A Mg_Zr center in m-ZrO2 (charge -1, spin 1/2, about C1 symmetry, nucleus: Zr with 7 O at 2.05 to 2.25 Å, 2.25 Å from the atom with the most spin) was studied in r2SCAN on HSE06 geometries (remark: this charge is never the stable one; the isotropic part is numerically unsure by about 3 MHz; the isotropic part lacks core polarization; in a test radical the isotropic part was over 25% off the all-electron value), where its ⁹¹Zr Fermi contact term A_iso equals 9.49 MHz.
Within r2SCAN on HSE06 geometries, the (V_O + V_O) complex in ordered Hf0.5Zr0.5O2 [No. 7] (polar orthorhombic phase, Hf and Zr in alternate (001) planes, charge +1, spin 1/2, on the O site with 1 Hf and 2 Zr at a mean 2.11 Å and the O site with 2 Hf and 2 Zr at a mean 2.19 Å, about C1 symmetry, nucleus: Zr with 5 O at 2.03 to 2.29 Å, 3.93 Å from the atom with the most spin) (remark: the isotropic part is numerically unsure by about 3 MHz; the isotropic part lacks core polarization; in a test radical the isotropic part was over 25% off the all-electron value) is found to have a ⁹¹Zr Fermi contact term A_iso of -21.4 MHz.